crystal, space group, case, theory, result
ordered Hf₀.₅Zr₀.₅O₂, Pmn2₁, +1.5% uniaxial strain along [100], PET-OMAD-S (machine-learned potential), "energy relative to the unstrained cell 1.709 meV/atom; uniaxial stress, positive in tension 3.679 GPa"
α-B, R-3m, +2.4% biaxial strain in the (0001) plane, DFT (PBEsol), "energy relative to the unstrained cell 13.85 meV/atom; mean in-plane stress, positive in tension 12.22 GPa"
ordered Mg₀.₅Zn₀.₅O, Cmmm, +1% biaxial strain in the (001) plane, PET-MAD-S 1.6 (machine-learned potential), "energy relative to the unstrained cell 1.069 meV/atom; mean in-plane stress, positive in tension 1.391 GPa"
HfSnPtSe₆, R3, +1.2% biaxial strain in the (0001) plane, rVV10, "energy relative to the unstrained cell 2.180 meV/atom; mean in-plane stress, positive in tension 1.129 GPa"
CaGeO3 perovskite, Pnma, -2.25% biaxial strain in the (100) plane, rigid-ion Morse (force field), "energy relative to the unstrained cell 15.28 meV/atom; mean in-plane stress, positive in tension -10.65 GPa"
LuAuGe, P6₃mc, +1% uniaxial strain along [1-100], PET-OMAD-S (machine-learned potential), "energy relative to the unstrained cell 0.605 meV/atom; uniaxial stress, positive in tension 0.984 GPa"
YGaCO, R3̄m, "-4.5% uniaxial strain along [1-100], other dimensions held", r2SCAN meta-GGA, "energy relative to the unstrained cell 29.05 meV/atom; uniaxial stress, positive in tension -15.72 GPa"
MgS₂, Pa3̄, +1% biaxial strain in the (001) plane, DFT (PBEsol), "energy relative to the unstrained cell 1.516 meV/atom; mean in-plane stress, positive in tension 1.307 GPa"
Al4PAs3, Pmm2, -4.5% uniaxial strain along [001], r2SCAN meta-GGA, "energy relative to the unstrained cell 11.24 meV/atom; uniaxial stress, positive in tension -3.384 GPa"
Rb₂Ga₂SiGe, P6̄m2, +3% biaxial strain in the (0001) plane, SCAN, "energy relative to the unstrained cell 17.73 meV/atom; mean in-plane stress, positive in tension 2.923 GPa"
Cd₂HgSeTe₂, Cm, +2.25% shear strain between [001] and [010], Stillinger-Weber (force field), energy relative to the unstrained cell 1.222 meV/atom; shear stress 0.545 GPa
Na₂GeMoN₄, I4̄, -1.6% uniaxial strain along [001], r2SCAN meta-GGA, "energy relative to the unstrained cell 0.615 meV/atom; uniaxial stress, positive in tension -0.860 GPa"
AgZnPO4, I-4, +1.6% biaxial strain in the (001) plane, r2SCAN+D3(BJ), "energy relative to the unstrained cell 1.052 meV/atom; mean in-plane stress, positive in tension 0.767 GPa"
AuSiAs, R3m, -1.5% uniaxial strain along [11-20], r2SCAN+SOC, "energy relative to the unstrained cell 1.686 meV/atom; uniaxial stress, positive in tension -1.616 GPa"
LaInO3, P63/mmc, "+2.4% biaxial strain in the (0001) plane, other dimensions held", DFT (PBEsol), "energy relative to the unstrained cell 15.67 meV/atom; mean in-plane stress, positive in tension 6.687 GPa"
Al₃GaP₂As₂, Amm2, "+1.6% uniaxial strain along [100], other dimensions held", DFT (PBEsol), "energy relative to the unstrained cell 2.450 meV/atom; uniaxial stress, positive in tension 2.248 GPa"
ScZr₂MgN, P4/mmm, +0.8% biaxial strain in the (001) plane, PET-OMat-S (machine-learned potential), "energy relative to the unstrained cell 1.868 meV/atom; mean in-plane stress, positive in tension 1.995 GPa"
LuNi2B2C, I4/mmm, +1.5% uniaxial strain along [001], PET-MAD-S 1.6 (machine-learned potential), "energy relative to the unstrained cell 1.626 meV/atom; uniaxial stress, positive in tension 3.441 GPa"
CaWO4, I41/a, "+1.5% biaxial strain in the (001) plane, other dimensions held", DFT (PBEsol), "energy relative to the unstrained cell 3.544 meV/atom; mean in-plane stress, positive in tension 2.811 GPa"
zinc aluminate spinel, -, "-3% biaxial strain in the (110) plane, other dimensions held", r2SCAN meta-GGA, "energy relative to the unstrained cell 28.73 meV/atom; mean in-plane stress, positive in tension -17.29 GPa"
Si₃Ge₂Sn, I4̄m2, -2.4% uniaxial strain along [001], PET-MAD-S 1.6 (machine-learned potential), "energy relative to the unstrained cell 3.276 meV/atom; uniaxial stress, positive in tension -1.872 GPa"
Cu₂SiS₃, Cmc2₁, +1.5% biaxial strain in the (010) plane, r2SCAN-L, "energy relative to the unstrained cell 3.413 meV/atom; mean in-plane stress, positive in tension 2.154 GPa"
Ta₂NbRu, P4/mmm, "-2.25% biaxial strain in the (100) plane, other dimensions held", PET-OMAD-S (machine-learned potential), "energy relative to the unstrained cell 25.62 meV/atom; mean in-plane stress, positive in tension -11.82 GPa"
AlNbO₄ (aluminum niobate), Cmmm, +2% biaxial strain in the (100) plane, r2SCAN meta-GGA, "energy relative to the unstrained cell 14.60 meV/atom; mean in-plane stress, positive in tension 11.29 GPa"
Zn₃MoO₆, R3, +2% biaxial strain in the (0001) plane, PET-MAD-S 1.6 (machine-learned potential), "energy relative to the unstrained cell 5.092 meV/atom; mean in-plane stress, positive in tension 1.508 GPa"
LiHg₂BSe₄, I4̄, -1.5% biaxial strain in the (001) plane, optB88-vdW, "energy relative to the unstrained cell 1.986 meV/atom; mean in-plane stress, positive in tension -0.909 GPa"
Li2TeIBr5, Cm, +1% uniaxial strain along [100], rVV10, "energy relative to the unstrained cell 0.292 meV/atom; uniaxial stress, positive in tension 0.322 GPa"
ordered Ge₀.₂₅Si₀.₇₅, P4̄m2, +0.8% uniaxial strain along [100], PET-MAD-S 1.6 (machine-learned potential), "energy relative to the unstrained cell 0.447 meV/atom; uniaxial stress, positive in tension 0.957 GPa"
wurtz-stannite MgCu₂SiSe₄, -, +4.5% shear strain between [010] and [100], optB88-vdW, energy relative to the unstrained cell 2.764 meV/atom; shear stress 0.848 GPa
CdInPS, R3m, -1.2% uniaxial strain along [0001], PET-OMAD-S (machine-learned potential), "energy relative to the unstrained cell 0.977 meV/atom; uniaxial stress, positive in tension -1.037 GPa"
Zn₂SnSiO₆, R3, +1.2% biaxial strain in the (11-20) plane, r2SCAN+rVV10, "energy relative to the unstrained cell 3.328 meV/atom; mean in-plane stress, positive in tension 4.493 GPa"
In₂Al₂PAs₃, P3m1, "+2.4% biaxial strain in the (10-10) plane, other dimensions held", PET-MAD-S 1.6 (machine-learned potential), "energy relative to the unstrained cell 13.56 meV/atom; mean in-plane stress, positive in tension 3.452 GPa"